Computed values

Crystal & Symmetry & Method & Result & observed \\
\hline
Ca$_3$Al$_3$Si$_2$TaO$_{14}$ & P321 & PBEsol & ε$_s$ 17 & static permittivity 13 (langasite type, single crystal, along a, 298 K) \\
TiTaPdAl3 & Amm2 & PBEsol & longitudinal sound speed in the polycrystalline material 5.628 km s⁻¹; transverse elastic wave velocity in the polycrystal 2.961 km s⁻¹; Θ$_D$ (elastic) 395.9 K & - \\